First-principles data

crystal; system; method; remark; segregation energy relative to the most stable site in bulk Cu (negative = favourable) [eV]
Cl transport along the Σ7 symmetric tilt grain boundary of fcc Cu (boundary plane (321), tilt axis [-111]); -; r2SCAN; this method missed its lab check; -1.06
interfacial diffusion of Nb at the Cu(111)/β-Si3N4(0001) coincidence interface; domain-matched at 9:1 surface unit cells, 0° twist, Si3N4 carrying strains of -0.3% and -0.3%; RPBE; "the same calculation in r2SCAN missed its lab check; an idealized interface"; -0.57
Ag diffusion along the coincidence interface of Cu(111) with two sheets of graphene; commensurate 12:13 surface cells, θ = 16.1°, ε(graphene) = -1.5%, -1.5%; r2SCAN+rVV10; "the same calculation in r2SCAN missed its lab check; an idealized interface"; -0.55
C diffusion along the coincidence-site-lattice interface between Cu(111) and Ti(0001); 4:3 surface cells in registry, relative rotation 30°, titanium strained by -0.6% and -0.6%; PBEsol; "the same calculation in r2SCAN missed its lab check; an idealized interface; the defect probably lies lower away from the interface"; -2.17
P migration along the N-terminated Cu(111)/TiN(111) coincidence interface; domain-matched at 4:3 surface unit cells, 30° twist, TiN carrying strains of -2.4% and -2.4%; RPBE; "the same calculation in r2SCAN missed its lab check; an idealized interface"; -0.23